First-principles data

At the hybrid DFT (HSE06) level, the complex formed by substitutional yttrium on the hafnium site and substitutional silicon on the hafnium site in o-hafnium oxide (Pca21, orthorhombic) (charge 0, spin 1/2, about C1 symmetry, nucleus: Y with 8 O at 2.21 to 2.81 Å, part of the defect, 4.44 Å from the atom with the most spin) (remark: a lower, rearranged state exists; the electron may be partly the host's own; the isotropic part lacks core polarization) shows a ⁸⁹Y Fermi contact coupling a_iso of 0.12 MHz and a ⁸⁹Y dipolar hyperfine coupling constant T (A∥ = A_iso + 2T) of 0.03 MHz.

According to DFT (r2SCAN), Ga migration by the interstitial mechanism in NbC (Fm-3m) (remark: not checked against measurements) has a migration energy for three-dimensional diffusion of 2.55 eV, a dissolution energy of Ga at the rate-limiting saddle point (reference: bulk gallium) of 10.11 eV, a relative energy of the true interstitial configuration, referenced to the most stable configuration with the atom on a host site of 0.22 eV and an Em for the direct interstitial mechanism, solute never residing on a host site of 2.33 eV.